At the r²SCAN level, Cu₆Mg₆Sr [Immm] shows a reflectance at 450 nm of 59 %, a reflectance at 550 nm of 79 %, a reflectance at 633 nm of 84 % and a reflectance at 650 nm of 85 %. At the r²SCAN level, Sr2Pt4GaAl3 [P-4m2] shows a reflectance at 450 nm of 57 %, a reflectance at 550 nm of 65 %, a reflectance at 633 nm of 68 % and a reflectance at 650 nm of 68 %. At the r²SCAN level, CuIrTi₂ [Cmcm] shows a reflectance at 450 nm of 37 %, a reflectance at 550 nm of 47 %, a reflectance at 633 nm of 56 % and a reflectance at 650 nm of 57 %. At the r²SCAN level, GaInRh₂Mg₂Li₂ [P4̄m2] shows a reflectance at 450 nm of 52 %, a reflectance at 550 nm of 60 %, a reflectance at 633 nm of 62 % and a reflectance at 650 nm of 63 %. According to r²SCAN, CaAg6In6 [Immm] has a reflectance at 450 nm of 71 %, a reflectance at 550 nm of 73 %, a reflectance at 633 nm of 75 % and a reflectance at 650 nm of 75 %. According to r²SCAN, Cu₂Ni₃La [P6/mmm] has a reflectance at 450 nm of 51 %, a reflectance at 550 nm of 58 %, a reflectance at 633 nm of 60 % and a reflectance at 650 nm of 62 %. According to r²SCAN, Rh₅LaP₂ [Immm] has a reflectance at 450 nm of 53 %, a reflectance at 550 nm of 55 %, a reflectance at 633 nm of 56 % and a reflectance at 650 nm of 56 %. At the r²SCAN level, YPd5Si [P4/mmm] shows a reflectance at 450 nm of 56 %, a reflectance at 550 nm of 57 %, a reflectance at 633 nm of 53 % and a reflectance at 650 nm of 53 %.